formula, symmetry, theory, result
KMnS2 (potassium manganese sulfide), C2/c, DFT (r2SCAN), DOS effective mass md* of the conduction band 2.4 m0; conduction band effective density of states Nc at 300 K 9.5e+19 cm⁻³; CB1–CB2 separation within the CBM spin channel 1.62 eV; hole effective mass 2.4 m0; valence-band density-of-states effective mass 7.9 m0; 300 K effective density of valence-band states NV 5.5e+20 cm⁻³
suredaite (SnPbS3), -, r2SCAN+rVV10, DOS effective mass md* of the conduction band 1.6 m0; conduction band effective density of states Nc at 300 K 5.1e+19 cm⁻³; spacing of the two lowest CBs 0.00 eV; hole effective mass 0.69 m0; valence-band density-of-states effective mass 1.4 m0; 300 K effective density of valence-band states NV 4.1e+19 cm⁻³
C18H18N2O8, P-1, r2SCAN+rVV10, DOS effective mass md* of the conduction band 2.9 m0; conduction band effective density of states Nc at 300 K 1.2e+20 cm⁻³; spacing of the two lowest CBs 1.36 eV; valence-band density-of-states effective mass 16 m0; 300 K effective density of valence-band states NV 1.6e+21 cm⁻³; valence-band separation Ev1 − Ev2 0.29 eV
YBS3, P21/c, DFT (r2SCAN), DOS effective mass md* of the conduction band 1.7 m0; conduction band effective density of states Nc at 300 K 5.7e+19 cm⁻³; spacing of the two lowest CBs 0.00 eV; hole effective mass 1.5 m0; valence-band density-of-states effective mass 2.8 m0; 300 K effective density of valence-band states NV 1.1e+20 cm⁻³
PdSe2S4Br2, P-1, r2SCAN+rVV10, DOS effective mass md* of the conduction band 3.3 m0; conduction band effective density of states Nc at 300 K 1.5e+20 cm⁻³; spacing of the two lowest CBs 0.75 eV; hole effective mass 2.9 m0; valence-band density-of-states effective mass 3.4 m0; 300 K effective density of valence-band states NV 1.6e+20 cm⁻³
Sr2CoO4 (strontium cobalt oxide), P21/c, r2SCAN+U, DOS effective mass md* of the conduction band 18 m0; conduction band effective density of states Nc at 300 K 1.9e+21 cm⁻³; CB1–CB2 separation within the CBM spin channel 0.00 eV; hole effective mass 22 m0; valence-band density-of-states effective mass 12 m0; 300 K effective density of valence-band states NV 1e+21 cm⁻³
ordered Ba0.2Ca0.8Se, C2/m, r2SCAN+rVV10, DOS effective mass md* of the conduction band 0.74 m0; conduction band effective density of states Nc at 300 K 1.6e+19 cm⁻³; spacing of the two lowest CBs 1.11 eV; hole effective mass 0.80 m0; valence-band density-of-states effective mass 1.2 m0; 300 K effective density of valence-band states NV 3.5e+19 cm⁻³
FrHCl2, Immm, r2SCAN+rVV10, DOS effective mass md* of the conduction band 0.44 m0; conduction band effective density of states Nc at 300 K 7.2e+18 cm⁻³; spacing of the two lowest CBs 1.44 eV; hole effective mass 1.7 m0; valence-band density-of-states effective mass 13 m0; 300 K effective density of valence-band states NV 1.2e+21 cm⁻³
Nd2CoPtO6, P21/c, r2SCAN+U, DOS effective mass md* of the conduction band 4.3 m0; conduction band effective density of states Nc at 300 K 2.2e+20 cm⁻³; CB1–CB2 separation within the CBM spin channel 0.00 eV; hole effective mass 2.1 m0; valence-band density-of-states effective mass 2.2 m0; 300 K effective density of valence-band states NV 8.1e+19 cm⁻³
C6H14N8O2, C2/c, r2SCAN+rVV10, DOS effective mass md* of the conduction band 10 m0; conduction band effective density of states Nc at 300 K 8.4e+20 cm⁻³; spacing of the two lowest CBs 0.00 eV; hole effective mass 9.8 m0; valence-band density-of-states effective mass 11 m0; 300 K effective density of valence-band states NV 9.4e+20 cm⁻³
La3Sc5O12 (lanthanum scandium oxide), Ia-3d, DFT (r2SCAN), DOS effective mass md* of the conduction band 0.95 m0; conduction band effective density of states Nc at 300 K 2.3e+19 cm⁻³; spacing of the two lowest CBs 0.68 eV; hole effective mass 2.3 m0; valence-band density-of-states effective mass 2.2 m0; 300 K effective density of valence-band states NV 8e+19 cm⁻³
Mn(SCN)2·4H2O, P21/c, r2SCAN+rVV10, DOS effective mass md* of the conduction band 13 m0; conduction band effective density of states Nc at 300 K 1.2e+21 cm⁻³; CB1–CB2 separation within the CBM spin channel 0.00 eV; hole effective mass 49 m0; valence-band density-of-states effective mass 15 m0; 300 K effective density of valence-band states NV 1.5e+21 cm⁻³
GaNbP2O12S, Cc, DFT (r2SCAN), DOS effective mass md* of the conduction band 5.3 m0; conduction band effective density of states Nc at 300 K 3e+20 cm⁻³; spacing of the two lowest CBs 0.05 eV; hole effective mass 5.4 m0; valence-band density-of-states effective mass 7.6 m0; 300 K effective density of valence-band states NV 5.3e+20 cm⁻³
murdochite-type MnMg6O8, -, r2SCAN+U, DOS effective mass md* of the conduction band 4.4 m0; conduction band effective density of states Nc at 300 K 2.3e+20 cm⁻³; CB1–CB2 separation within the CBM spin channel 0.30 eV; hole effective mass 4.4 m0; valence-band density-of-states effective mass 13 m0; 300 K effective density of valence-band states NV 1.1e+21 cm⁻³
MnSn2F6 (manganese tin fluoride), C2/c, r2SCAN+U+rVV10, DOS effective mass md* of the conduction band 0.64 m0; conduction band effective density of states Nc at 300 K 1.3e+19 cm⁻³; CB1–CB2 separation within the CBM spin channel 0.62 eV; energy separation to the opposite-spin conduction band minimum 0.19 eV; hole effective mass 3.3 m0; valence-band density-of-states effective mass 2.1 m0
TlAgHgS2 (thallium silver mercury sulfide), C2/m, r2SCAN+rVV10, DOS effective mass md* of the conduction band 0.34 m0; conduction band effective density of states Nc at 300 K 4.9e+18 cm⁻³; spacing of the two lowest CBs 0.51 eV; hole effective mass 0.56 m0; valence-band density-of-states effective mass 1.1 m0; 300 K effective density of valence-band states NV 3.1e+19 cm⁻³
FeTi4(PO4)6, P-1, r2SCAN+U, DOS effective mass md* of the conduction band 16 m0; conduction band effective density of states Nc at 300 K 1.7e+21 cm⁻³; CB1–CB2 separation within the CBM spin channel 0.00 eV; energy separation to the opposite-spin conduction band minimum 0.01 eV; valence-band density-of-states effective mass 15 m0; 300 K effective density of valence-band states NV 1.5e+21 cm⁻³
BaYF5 (barium yttrium fluoride), P21/m, DFT (r2SCAN), DOS effective mass md* of the conduction band 0.67 m0; conduction band effective density of states Nc at 300 K 1.4e+19 cm⁻³; spacing of the two lowest CBs 0.85 eV; hole effective mass 3.8 m0; valence-band density-of-states effective mass 7.2 m0; 300 K effective density of valence-band states NV 4.9e+20 cm⁻³
Bi2MgInO6, R3, DFT (r2SCAN), DOS effective mass md* of the conduction band 1.1 m0; conduction band effective density of states Nc at 300 K 2.7e+19 cm⁻³; CB1–CB2 separation within the CBM spin channel 3.98 eV; energy separation to the opposite-spin conduction band minimum 3.33 eV; hole effective mass 3.8 m0; valence-band density-of-states effective mass 9.9 m0
RbBrCl3, P1, r2SCAN+rVV10, DOS effective mass md* of the conduction band 6.8 m0; conduction band effective density of states Nc at 300 K 4.4e+20 cm⁻³; spacing of the two lowest CBs 0.11 eV; hole effective mass 3.5 m0; valence-band density-of-states effective mass 7.2 m0; 300 K effective density of valence-band states NV 4.8e+20 cm⁻³
MnNi2GeO6, R3, r2SCAN+U, DOS effective mass md* of the conduction band 3.0 m0; conduction band effective density of states Nc at 300 K 1.3e+20 cm⁻³; CB1–CB2 separation within the CBM spin channel 0.66 eV; energy separation to the opposite-spin conduction band minimum 1.04 eV; hole effective mass 3.1 m0; valence-band density-of-states effective mass 3.9 m0
CdInF5 (cadmium indium fluoride), C2/c, DFT (r2SCAN), DOS effective mass md* of the conduction band 0.45 m0; conduction band effective density of states Nc at 300 K 7.6e+18 cm⁻³; spacing of the two lowest CBs 3.24 eV; hole effective mass 2.0 m0; valence-band density-of-states effective mass 6.4 m0; 300 K effective density of valence-band states NV 4.1e+20 cm⁻³
Nd2CN2S2, C2/m, DFT (r2SCAN), DOS effective mass md* of the conduction band 3.2 m0; conduction band effective density of states Nc at 300 K 1.4e+20 cm⁻³; spacing of the two lowest CBs 0.61 eV; hole effective mass 1.5 m0; valence-band density-of-states effective mass 4.9 m0; 300 K effective density of valence-band states NV 2.7e+20 cm⁻³
SrCu2Se2 (strontium copper selenide), P-3m1, DFT (r2SCAN), DOS effective mass md* of the conduction band 0.14 m0; conduction band effective density of states Nc at 300 K 1.3e+18 cm⁻³; spacing of the two lowest CBs 0.76 eV; hole effective mass 0.62 m0; valence-band density-of-states effective mass 1.1 m0; 300 K effective density of valence-band states NV 3e+19 cm⁻³
PuRb2I2Br4, C2/m, r2SCAN+rVV10, DOS effective mass md* of the conduction band 8.3 m0; conduction band effective density of states Nc at 300 K 6e+20 cm⁻³; CB1–CB2 separation within the CBM spin channel 0.22 eV; hole effective mass 2.7 m0; valence-band density-of-states effective mass 3.8 m0; 300 K effective density of valence-band states NV 1.9e+20 cm⁻³
Sc2O2Se, Fddd, DFT (r2SCAN), DOS effective mass md* of the conduction band 1.2 m0; conduction band effective density of states Nc at 300 K 3.1e+19 cm⁻³; spacing of the two lowest CBs 0.35 eV; hole effective mass 0.88 m0; valence-band density-of-states effective mass 1.0 m0; 300 K effective density of valence-band states NV 2.5e+19 cm⁻³
ZnNiVO4 (zinc nickel vanadium oxide), Imma, r2SCAN+U, DOS effective mass md* of the conduction band 4.7 m0; conduction band effective density of states Nc at 300 K 2.6e+20 cm⁻³; CB1–CB2 separation within the CBM spin channel 0.06 eV; energy separation to the opposite-spin conduction band minimum 0.73 eV; hole effective mass 2.8 m0; valence-band density-of-states effective mass 5.8 m0
rhombohedral CsGeBr3, -, r2SCAN+rVV10, DOS effective mass md* of the conduction band 0.30 m0; conduction band effective density of states Nc at 300 K 4.2e+18 cm⁻³; spacing of the two lowest CBs 0.08 eV; hole effective mass 0.15 m0; valence-band density-of-states effective mass 0.14 m0; 300 K effective density of valence-band states NV 1.3e+18 cm⁻³
LaCuO3 (lanthanum copper oxide), Pnma, DFT (r2SCAN), DOS effective mass md* of the conduction band 1.6 m0; conduction band effective density of states Nc at 300 K 5.1e+19 cm⁻³; CB1–CB2 separation within the CBM spin channel 1.00 eV; hole effective mass 0.59 m0; valence-band density-of-states effective mass 1.7 m0; 300 K effective density of valence-band states NV 5.6e+19 cm⁻³
Pb2HgO6S, P-1, r2SCAN+rVV10, DOS effective mass md* of the conduction band 0.77 m0; conduction band effective density of states Nc at 300 K 1.7e+19 cm⁻³; spacing of the two lowest CBs 0.46 eV; hole effective mass 2.8 m0; valence-band density-of-states effective mass 4.6 m0; 300 K effective density of valence-band states NV 2.5e+20 cm⁻³
NpMo2O6, P42/mnm, r2SCAN+U, DOS effective mass md* of the conduction band 15 m0; conduction band effective density of states Nc at 300 K 1.5e+21 cm⁻³; CB1–CB2 separation within the CBM spin channel 0.00 eV; energy separation to the opposite-spin conduction band minimum 0.58 eV; hole effective mass 1.6 m0; valence-band density-of-states effective mass 3.0 m0
SrFe2(PO4)2·2H2O, C2/m, r2SCAN+U, DOS effective mass md* of the conduction band 10 m0; conduction band effective density of states Nc at 300 K 7.9e+20 cm⁻³; CB1–CB2 separation within the CBM spin channel 0.00 eV; hole effective mass 41 m0; valence-band density-of-states effective mass 18 m0; 300 K effective density of valence-band states NV 2e+21 cm⁻³